Calculated properties

Compound & Method & Remark & Segregation energy from its most stable site in bulk Cu (negative if bound) [eV] \\
\hline
F diffusion along the Σ3(111)[1-10] symmetric tilt GB in fcc Cu & RPBE & the same calculation in r2SCAN missed its lab check & 0.00 \\